Simulation summary

compound & symmetry & case & functional & remark & result \\
\hline
a-InGaZnO (In:Ga:Zn = 3:1:1) & - & Ga atom (bonded to 4 O; 3.75 Å from the defect) at an O vacancy (charge +2; the missing O was bonded to 3 In and 1 Zn; nearest metals Zn at 2.1 Å, In at 2.3 Å, In at 2.4 Å, In at 2.6 Å and Ga at 3.8 Å) & LAK on r²SCAN geometries & such values missed their lab check; a learned potential made the glass & quadrupole interaction constant C_Q of the ⁷¹Ga nucleus 30.9 MHz \\
glassy Ta$_3$N$_5$ & - & reaction Ta-N + CH3OH → Ta-OCH3 + H-N of one molecule with one Ta-N bond, minimum encountered when sampling such bonds & rev-vdW-DF2 on r²SCAN+rVV10 geometries & barely checked against measurements; a learned potential made the glass; probably about 0.2 eV too low, to judge by coupled cluster on molecules; the search is unsure in glasses with a metal; the molecule may have easier ways to react; the attacked bond doesn't fully break & energy of the activated complex relative to the free gas and the bare glass 1.31 eV \\
C & Fd-3m & N on C's site next to N on C's site, charge +1, spin 1/2, about D3d symmetry, nucleus: C with 4 C at 1.53 to 1.54 Å, 3.74 Å from the atom with the most spin, mean of 6 alike & HSE06 & - & ¹³C hyperfine tensor eigenvalue with the smallest absolute value 3.31 MHz; ¹³C hyperfine principal value A$_2$ (intermediate in magnitude) 3.41 MHz; largest-magnitude principal value of the ¹³C hyperfine tensor 5.40 MHz; part of the ¹³C hyperfine constant a$_{iso}$ due to core-electron spin polarization -0.41 MHz \\
complex of Nb(C$_2$H$_5$)(CH$_3$)$_3$Cl with Zn(C$_2$H$_5$)Cl formed when Nb(CH$_3$)$_3$Cl$_2$ and Zn(C$_2$H$_5$)$_2$ exchange ligands in the gas phase & - & multiplicity: singlet & PW6B95-D3(BJ)//ωB97X-D3(BJ) & not checked against measurements & ΔH_298 with respect to the isolated reactants -39.2 kJ/mol \\
single Hf atom on freestanding 1T-HfSe$_2$ monolayer with one Se vacancy in the top Se layer & - & adsorption site on approach from below & r²SCAN+rVV10 & this method missed its lab check & z (mid-plane of the sheet = 0) -2.16 Å \\
As vacancy near the HfO$_2$/In-terminated InAs(001) interface & - & interface 1 (HfO$_2$ on the upper cation-terminated (001) face of InAs), 8.1 Å into InAs, bonded to 4 In & HSE06 & one site in one model; one charge is only metastable; this method missed its lab check & (0/-1) charge transition level above the VBM of amorphous HfO$_2$ 3.13 eV; energy from the 0/-1 transition level up to the amorphous HfO$_2$ CBM 2.42 eV; -1/-2 trap level above the InAs valence band edge 1.18 eV; depth of the (-1/-2) level below the InAs conduction band minimum -0.94 eV; (-1/-2) charge transition level above the VBM of amorphous HfO$_2$ 3.74 eV; energy from the -1/-2 transition level up to the amorphous HfO$_2$ CBM 1.81 eV \\
monoclinic HfO2 & P21/c & Os on Hf's site, charge -1, spin 1/2, about C1 symmetry, nucleus: O with 1 Os at 2.01 Å and 2 Hf at 2.03 to 2.07 Å, 2.01 Å from the atom with the most spin & HSE06 & - & isotropic ¹⁷O HFCC -1.61 MHz; anisotropic ¹⁷O hyperfine coupling constant b (A∥ = a + 2b) -5.24 MHz; ¹⁷O quadrupolar coupling constant C$_Q$ -3.39 MHz; quadrupole asymmetry parameter 0.75; ∫(ρ↑ − ρ↓) dV over the atom's Voronoi cell 0.030 electrons; PAW-sphere p spin population of the atom 0.013 electrons \\
initially bare Ge(100), with buckled dimers (p(2×2)), then modified (added HF: 0.8 per nm²) & - & recoil ejection of F from the surface, kick along the outward normal to the F atom, which has 1 F-Ge bond to the surface and is outermost, 1.28 nm² cell at 0 K & r2SCAN & - & initial length of the F–Ge bond to the surface 1.78 Å; net atomic charge from Bader analysis of the F atom about to be kicked -0.69 e \\
SiO$_2$ (amorphous, 4.1 surface OH per nm²) & - & C atom (in C3H7O2V; bonded to 3 H and C; one of 2 alike) of the adsorbed product of the step O-H* + O-VO(OiPr)2* → (O)2VO(OiPr)* + iPrOH (earlier: VO(OiPr)3 binds at O-H and loses OiPr as iPrOH), adsorbed at an areal density of 0.69/nm² & r²SCAN ΔSCF on r²SCAN+rVV10 geometries & its lab check passed, but had no case like this; one small patch, and a learned potential made the glass; the surface is metastable, as it has a lower form; the product may have lower forms & C 1s core-level binding energy (CLBE, from the surface's pre-adsorption vacuum level, aligned to one measured peak) 290.45 eV \\
gas-phase dissociative electron attachment e⁻ + Hf(OMe)4(PMe3) → Hf(OMe)4⁻ + PMe3 & - & - & PBE0-D3(BJ)//ωB97X-D3(BJ) & not checked against measurements & thermochemical threshold at 0 K 1.23 eV \\
Al diffusion along the coincidence interface of Cu(111) with bcc Ta(110) & - & 14:10 surface unit cells, twist angle 10.2°, in-plane strain in Ta of 3.1% and -2.7% & RPBE & the same calculation in r2SCAN missed its lab check; an idealized interface; may depend on the cell's width & diffusion activation energy along [$\bar{1}$01], including any defect formation 1.44 eV; diffusion activation energy along [1$\bar{2}$1], including any defect formation 1.44 eV; activation energy in the easiest direction minus the bulk value -0.20 eV; lowest grain-boundary diffusion activation energy relative to bulk, including the segregation energy -0.26 eV \\
gallium(III) arsenide (GaAs) & - & Ir-on-Ga substitution, charge +1, spin 1/2, about C3v symmetry, nucleus: Ga with 4 As at 2.44 to 2.48 Å, 4.08 Å from the atom with the most spin, mean of 3 alike & HSE06 & sensitive to the k-mesh; rough, as it's sensitive to the k-mesh; the isotropic part lacks core polarization & ⁶⁹Ga principal hyperfine coupling constant (smallest in magnitude) 119 MHz; middle principal value of A(⁶⁹Ga) by magnitude 121 MHz; ⁶⁹Ga principal hyperfine coupling constant (largest in magnitude) 147 MHz \\
polar orthorhombic (Pca21) HfO2 with Sc on 12.5% of the cation sites and W on 6.25% of the cation sites & - & stress-free, one quasi-random Hf26Sc4W2O64 cell & r²SCAN+rVV10 & not checked against measurements & calculated energy band gap (counting any defect levels) 2.66 eV \\
zero-bias junction of w-Al$_{0.67}$Sc$_{0.33}$N(0001) with Ti-terminated TiN(111) on both sides & - & 8 cation planes thick, ordered alloy with zigzag chains of the rarer cation, rock-salt TiN strained to fit the film, abrupt single-domain model, with 1/3 N removed and 1/3 O added for each outermost cation at its top interface, polarized away from the top interface & r²SCAN+rVV10 & not checked against measurements; the electrode is strained by up to 5.6% & change in electron barrier height at the top interface relative to the stoichiometric interface -0.33 eV \\
the aqueous cleavage of the Hf-O bond of Hf(OH)3-OTi(OH)3 (a cluster model of doped or mixed HfO2) by HF with H3O⁺ & - & 3 further explicit waters, etchant at 1 mol/L, its parts already together, a path on which the metal first binds the new group & r²SCAN-D4/SMD//B3LYP-D4 & this method missed its lab check; the change with temperature is unreliable; the metal has fewer neighbors than in many solids, so may react far more easily than its film; the metal may hold too few waters; ωB97M-V's barriers on metals are below measured ones; forms with a further bridge, which can be much lower, were left out & log10 of the pseudo-first-order Eyring rate constant per bond in s⁻¹ at 80 °C and 1 mol/L preassociated etchant 3.6 \\
reaction Ni(tmeda)Cl2(g) + 2 AlH3(N(CH3)3)(g) → Ni(s) + 2 AlCl(g) + 2 N(CH3)3(g) + 2 C2H2(g) + 2 HCN(g) + 8 H2(g) & - & tmeda: tetramethylethylenediamine & r²SCAN+rVV10//rev-vdW-DF2 & this method missed its lab check, putting depositions too far uphill & E$_{elec}$(products) − E$_{elec}$(reactants) 13.52 eV; free energy of reaction, ΔG$_r$, at 200 °C and a partial pressure of 1 bar for each gas 2.91 eV; free energy of reaction, ΔG$_r$, at 300 °C and a partial pressure of 1 bar for each gas 1.06 eV; free energy of reaction, ΔG$_r$, at 400 °C and a partial pressure of 1 bar for each gas -0.81 eV \\